First-principles data

As measured, Mg2TiO4 (P4322) has a density of 3.52 g/cm³ (tetragonal). r²SCAN gives Mg2TiO4 (space group P4322) a density of 3.55 g/cm^3, a decomposition energy (negative if stable) of 5 meV per atom and a cohesive energy of 5.94 eV atom⁻¹.
r²SCAN predicts that MgZr3Co8 (space group R3m, no. 160) has a density of 7.77 g/cm^3, a decomposition energy (negative if stable) of 17 meV per atom, a cohesive energy of 4.90 eV atom⁻¹ and an electronic density of states at the Fermi level N(EF) of 1.00 per eV per atom.